transition-state theory on optB88-vdW//r2SCAN+rVV10 run on bare (110) face of tungsten, tetrakis(dimethylamido)molybdenum adsorbed on a full inhibitor layer of butanethiol (bound by BuSH → C4H9* + S* + ½ H2; 2.7 per nm²), lateral cell area 1.48 nm², under 10 Pa of gas (remark: not checked against measurements; with estimated vibrations) finished: log10 of the fractional coverage of physisorbed or chemisorbed intact molecules in equilibrium with the gas at 250 °C, not counting reactions = -4.2
r2SCAN+rVV10//rev-vdW-DF2 run on the reaction MoH2* + H* → MoH* + H2* on Mo(321) (remark: this method puts whole depositions too far uphill) finished: energy change of the surface reaction, each species adsorbed on its own = 1.08 eV
PBEsol on rescaled r2SCAN geometries run on TiN (titanium nitride) (space group Fm-3m, #225), point defect I_i, I kicks out one N and occupies its site, I2 partial pressure of 1 bar, neglecting compound formation (remark: not checked against measurements; the small cell strains the interstitial, raising its energy) finished: common logarithm of the equilibrium I-to-host atom ratio in solid solution at 100 °C = -197.3, common logarithm of the equilibrium I-to-host atom ratio in solid solution at 400 °C = -111.4, common logarithm of the equilibrium I-to-host atom ratio in solid solution at 800 °C = -71.6
LAK on r2SCAN geometries run on amorphous InGaZnO4, In atom (bonded to 6 O; 3.77 Å from the defect) at an O vacancy holding one H (charge +1; as H on metal; the missing O was bonded to 3 In and 1 Zn; nearest metals Zn at 1.8 Å, In at 2.2 Å, In at 2.3 Å, In at 2.5 Å and Zn at 3.0 Å) (remark: such values missed their lab check, which had only other elements; a learned potential made the glass) finished: ¹¹⁵In C_Q = -277 MHz
B2GP-PLYP-D3(BJ)//ωB97X-D3(BJ) run on the gas-phase dissociative electron attachment e⁻ + Ir(NH2)2 → Ir(NH2) + NH2⁻ (remark: not checked against measurements) finished: thermochemical threshold at 0 K = 3.03 eV
r2SCAN meta-GGA run on a-In-Zn-O (cation ratio In:Zn = 1:5), O atom (bonded to 1 In and 3 Zn; 3.19 Å from the defect) at an O vacancy holding one H (charge +1; as H on metal; the missing O was bonded to 4 Zn; nearest metals Zn at 1.9 Å, Zn at 2.0 Å, Zn at 2.0 Å, Zn at 2.8 Å and Zn at 3.1 Å) (remark: such values missed their lab check; a learned potential made the glass) finished: ¹⁷O quadrupole coupling constant (C_Q) = -1.74 MHz, η (EFG) = 0.62
r2SCAN+rVV10 run on hydroxylated monoclinic ZrO2(-111) (bridging OH density 4.5 nm⁻²), gain peak (mostly the O-H stretch of OH bonded to two Zr; the higher in wavenumber of 2 such) in the infrared difference spectrum (after less before, reacting groups only, field normal to the surface, 20 cm-1 line width) of the step O-H* + HfCl4 → O-HfCl3* + HCl, in-plane cell area of 1.3 nm² (remark: not checked against measurements; the product may have lower forms) finished: increase in IIR per cell, reported as one line of the same peak amplitude = 1.6 km/mol
r2SCAN meta-GGA run on a-In-Zn-O (cation ratio In:Zn = 2:1), O atom (bonded to 2 In and 2 Zn; to 1 In and 2 Zn without the defect; 3.30 Å from the defect) at an O vacancy holding two H (charge +2; as one H on metal and a hydroxyl; the missing O was bonded to 2 In and 2 Zn; nearest metals In at 2.0 Å, Zn at 2.1 Å, In at 2.7 Å, Zn at 3.3 Å and Zn at 3.4 Å) (remark: such values missed their lab check; a learned potential made the glass) finished: ¹⁷O quadrupole coupling constant (C_Q) = 3.17 MHz, η (EFG) = 0.89
HSE06 hybrid DFT run on zinc-blende AlAs (space group F-43m), Ir on Al's site finished: E_ZPL (electron capture, initial charge +1) = 1.40 eV, Franck–Condon relaxation energy on electron trapping by the +1 charge state = 0.26 eV, average vibrational quantum for electron capture by a centre of charge +1 = 27 meV, lower bound on the electron–phonon coupling strength (Huang–Rhys S) for electron capture at defect charge +1 = 9.5, classical activation energy for non-radiative electron capture by a centre of charge +1 = 1.25 eV, vertical emission energy for radiative electron capture by the +1 state = 1.14 eV
r2SCAN ΔSCF on r2SCAN+rVV10 geometries run on pristine AlN (10-10) facet, surface Al atom (bonded to 3 N, and to O of the adsorbate; level with the adsorbate-free surface's top heavy atom; Al-N 1.84 to 1.89 Å, Al-adsorbate O 1.83 Å) beside reacted acetic acid (split into C2H3O2 (on Al) and H (on N)), areal coverage of 1.08 per square nanometer (remark: its lab check passed, but had no case like this; its calibration, in a metal, may not carry over; other products may be lower) finished: Al 2p3/2 binding energy (referenced to the vacuum level of the adsorbate-free surface, calibrated to one measured line) = 78.60 eV
rev-vdW-DF2 run on MoOCl4 on clean Ru(0001), coverage 0.99 per nm², reacted: split into MoOCl (on Ru) and 3 × Cl (on Ru), 3 Mo-Cl bonds opened finished: d_min(Mo_ads-Ru_surf) = 2.31 Å
optB88-vdW//rev-vdW-DF2 run on H loss from cyclic CH2CH2CH2CH2CH2* to cyclic CH2CH2CH2CH2CH* and adsorbed H on Si-terminated CoSi2(111) (remark: the same calculation in rev-vdW-DF2 missed its lab check) finished: intrinsic activation energy of the surface step, from the adsorbed reactant = 1.19 eV, ETS − E(gas-phase reactant) = 0.70 eV
DD-r2SCAN run on cubic diamond (C), (C_i–C_i) defect complex, energetically preferred configuration in each charge state finished: relaxation volume ΔV_rel of the +1 charge state, Fermi energy at the valence band edge = 18.8 Å^3, relaxation volume in charge state +1 with the Fermi level at the conduction band minimum = 19.7 Å^3, min. slope of formation energy vs. (001) biaxial tensile strain across orientational variants of the defect, q = +1, EF = VBM = -1044 meV/%, upper bound over defect orientations of the formation energy change per unit tensile biaxial strain in the (001) plane, charge +1, Fermi level at VBM = -862 meV/%, strain derivative of the defect formation energy for uniaxial stress along [110] (tensile strain positive), charge state +1, EF at the VBM, minimum over defect orientations = -876 meV/%, upper limit over orientations of the formation energy vs. tensile strain slope, uniaxial stress along [110], charge +1, Fermi energy at the valence band edge = -111 meV/%
r2SCAN on r2SCAN+rVV10 geometries run on dried a-SiO2 with strained, exposed Si atoms and 1.4 free OH groups per nm², C atom (in C4H10Al; bonded to 3 H and C; one of 2 alike) of reacted AlEt3 (split into C4H10Al (on O) and C2H5 (on Si)), areal coverage of 0.69 per square nanometer (remark: one small patch, and a learned potential made the glass; the surface is metastable, as it has a lower form; other products may be lower) finished: Bader charge on C in the ground state = 0.00 e, Q_Bader of C (final state, incl. core-hole charge) = -1.09 e, increase in the adsorbate's Bader electron population with the core hole (an overestimate of the charge transfer) = 0.07, peak-to-peak variation of the initial-state carbon 1s shift among like atoms = 0.26 eV
optB88-vdW//rev-vdW-DF2 run on Al(CH3CH(CH2)CH3)3F* → Al(CH3CH(CH2)CH3)2F* + CH3CH(CH2)CH3* on the Al-terminated RuAl(100) surface (remark: the same calculation in rev-vdW-DF2 missed its lab check; only an estimate, as no saddle converged) finished: intrinsic activation energy of the surface step, from the adsorbed reactant = 1.00 eV
HSE06 hybrid DFT run on Y3Al5O12 garnet, point defect Ti_Y (remark: less sure for a partly filled d or f shell; the host's gap may be too narrow; this method missed its lab check) finished: donor level (0/+) above Ev = 2.96 eV, donor level (0/+) below Ec = 3.34 eV, acceptor level (−/0) above Ev = 4.95 eV, acceptor level (−/0) below Ec = 1.35 eV